{"formula": "C5H13N3O4S", "sg": "#2", "xc": "r2SCAN+rVV10", "closest H–O contact distance [Å]": 0.98, "closest H–N contact distance [Å]": 1.01, "closest C–H contact distance [Å]": 1.08, "closest C–O contact distance [Å]": 1.27, "closest C–N contact distance [Å]": 1.31, "closest C–S contact distance [Å]": 1.75}
{"formula": "La4SnP2", "sg": "I-42d", "xc": "r2SCAN+rVV10", "closest La–P contact distance [Å]": 2.97, "closest La–Sn contact distance [Å]": 3.18}